Simulation summary

SevenNet-0 (machine-learned potential) run on Li3ZnSn (space group R3m) (remark: without LO-TO splitting) finished: top optical phonon = 312 cm-1
HSE06 hybrid DFT run on cadmium indium aluminum oxide CdInAlO4 (space group R3m, rhombohedral) finished: theoretical smallest direct gap = 2.523 eV
PET-MAD-S 1.6+D3(BJ) (machine-learned potential) run on In2SeS (space group R3m) finished: lowest optical phonon at the zone centre (negative if imaginary) = 39.41 cm⁻¹
PET-OMAD-S (machine-learned potential) run on Ga8PAs6Sb (space group Pmm2, orthorhombic), neutral phosphorus antisite on the arsenic site (site 3 of 3), 32-atom cell, μi = μi(pure element) finished: defect formation energy = -0.10 eV
r2SCAN+D4 run on BiSbSeTe2 (space group P-1, triclinic), neutral antimony-site vacancy, 30-atom cell, μi = μi(pure element) (remark: doubtful: it includes the strain energy of another functional's geometry) finished: defect formation energy = 2.26 eV
DFT (PBEsol) run on CdHgSTe (space group R3m, rhombohedral) finished: energy of formation = -0.29 eV/atom
DFT-LDA run on double perovskite tricalcium tungstate, chlorine replacing oxygen (site 3 of 3), 4.17% Cl-doped (remark: doubtful: the run may have ended in a false, metastable or unconverged electronic or spin state) finished: net spin moment of the cell = 0.004 μB, largest spin moment on one atom = 0.001 μB
PET-OMat-S (machine-learned potential) run on ThAu (space group Cmcm), Ba substituting for Th, 1 in 12 finished: substitution energy = 0.81 eV
DFT (PBEsol) run on intermetallic SrCa3 (space group Pm-3m, cubic) (remark: doubtful: it includes the strain energy of another functional's geometry) finished: energy of mixing from Sr and Ca in the Fm-3m structure = 13.67 meV/atom
MACE-MPA-0+D3(BJ) (machine-learned potential) run on Ga2TeSe (space group Cm, monoclinic), two-dimensional structure, 1-layer finished: energy of formation = -0.35 eV/atom
DFT (PBEsol) run on dichromium carbide(10-10) (space group P-3m1, trigonal), film 12.1 angstroms in thickness (remark: doubtful) finished: work function = 3.68 eV
r2SCAN meta-GGA run on WMo2 (space group P-3m1), Cr substituting for W, 11.1% Cr finished: lattice constant a = 4.454 Å, lattice constant c = 2.727 Å, mean distance from the doped site to its 8 nearest neighbours = 2.701 Å, change in volume per atom = -1.125 %